Formula	Case	Method	Surface-normal kinetic energy of the escaping fragment at 244.41 fs [eV]
reconstructed, initially unterminated m-HfO2(001) with 2 Cl substituting for each O (2.8 per nm²)	recoil ejection of HfCl from the surface, E_kick = 25.31 eV away from the surface along its normal, on HfCl as a whole incl. bridging ligands, single run, 5 Hf-O, 1 Hf-Cl and 1 Cl-Hf anchoring bonds, Hf 3.62 Å below the topmost atom, 1.06 nm² cell, 0 K, fragment tracked as kicked atoms with attached ligands, dissociated ones removed	r2SCAN molecular dynamics	3.24